Computed values

r²SCAN predicts that the (100) surface of La6Ti3O5Se9 (C2/m) (ending in half a plane of Se over LaSe2) has an electron work function of 4.56 eV.
r²SCAN gives a L21 FeRu$_{2}$Si(110) slab (FeRu2Si-terminated, with FeRu2Si beneath) an electron work function of 4.66 eV.
r²SCAN gives an AgAl$_{2}$GaSc$_{4}$(0001) slab (R-3m) (terminated by half a plane of Ag, with Sc beneath) an electron work function of 3.28 eV.
r²SCAN gives the (001) surface of Co3Al2Si3 (P-1) (ending in half a plane of Si over Al) an electron work function of 4.68 eV.